Q: What does optB88-vdW//rev-vdW-DF2 give for HCN* on Ru(10-11) (remark: the same calculation in rev-vdW-DF2 missed its lab check on binding energies)?
A: The harmonic free energy of adsorption at 10 Pa (200 °C) is -1.07 eV, the harmonic free energy of adsorption at 10 Pa (300 °C) is -0.81 eV and the harmonic free energy of adsorption at 10 Pa (400 °C) is -0.56 eV.

Task: estimate the optB88-vdW//rev-vdW-DF2 result for the SiH3N(C(CH3)(NCH(CH3)2))(CH(CH3)2) surface species on (111)-oriented, Ni/Si-terminated NiSi (remark: the same calculation in rev-vdW-DF2 missed its lab check on binding energies).
Answer: harmonic free energy of adsorption at 10 Pa (200 °C) 0.07 eV, harmonic free energy of adsorption at 10 Pa (300 °C) 0.39 eV and harmonic free energy of adsorption at 10 Pa (400 °C) 0.70 eV

Q: What does RPBE//rev-vdW-DF2 give for CH2CHCHCO* on Ir(211) (remark: the same calculation in rev-vdW-DF2 missed its lab check on binding energies)?
A: The harmonic free energy of adsorption at 10 Pa (200 °C) is -1.01 eV, the harmonic free energy of adsorption at 10 Pa (300 °C) is -0.72 eV and the harmonic free energy of adsorption at 10 Pa (400 °C) is -0.43 eV.

Q: What does r2SCAN+rVV10//rev-vdW-DF2 give for CH3CHCH2 adsorbed on Hf/N-terminated HfN(100) (remark: the same calculation in rev-vdW-DF2 missed its lab check on binding energies; the program warned about an electronic state)?
A: The harmonic free energy of adsorption at 10 Pa (200 °C) is -0.18 eV, the harmonic free energy of adsorption at 10 Pa (300 °C) is 0.09 eV and the harmonic free energy of adsorption at 10 Pa (400 °C) is 0.35 eV.

Q: What does RPBE//rev-vdW-DF2 give for SiBr2I2(ads) on TiSi(210) (Si-term., b < c < a) (remark: the same calculation in rev-vdW-DF2 missed its lab check on binding energies; an adsorbate has partly split; some starts fell apart, so it may be short-lived)?
A: The harmonic free energy of adsorption at 10 Pa (200 °C) is 0.74 eV, the harmonic free energy of adsorption at 10 Pa (300 °C) is 1.01 eV and the harmonic free energy of adsorption at 10 Pa (400 °C) is 1.27 eV.

Task: estimate the optB88-vdW//rev-vdW-DF2 result for SiH2Br2 on the Mo/Si-terminated (110) surface of tetragonal MoSi2 (remark: the same calculation in rev-vdW-DF2 missed its lab check on binding energies; a pose with a barely broken bond is lower; some starts fell apart, so it may be short-lived).
Answer: harmonic free energy of adsorption at 10 Pa (200 °C) -0.71 eV, harmonic free energy of adsorption at 10 Pa (300 °C) -0.45 eV and harmonic free energy of adsorption at 10 Pa (400 °C) -0.19 eV

Task: estimate the rev-vdW-DF2 result for WOCl3* on W(110) (remark: this method missed its lab check on binding energies).
Answer: harmonic free energy of adsorption at 10 Pa (200 °C) -3.52 eV, harmonic free energy of adsorption at 10 Pa (300 °C) -3.21 eV and harmonic free energy of adsorption at 10 Pa (400 °C) -2.90 eV

Task: estimate the r2SCAN+rVV10//rev-vdW-DF2 result for MoO2* on Mo(111) (remark: the same calculation in rev-vdW-DF2 missed its lab check on binding energies).
Answer: harmonic free energy of adsorption at 10 Pa (200 °C) -6.25 eV, harmonic free energy of adsorption at 10 Pa (300 °C) -5.96 eV and harmonic free energy of adsorption at 10 Pa (400 °C) -5.67 eV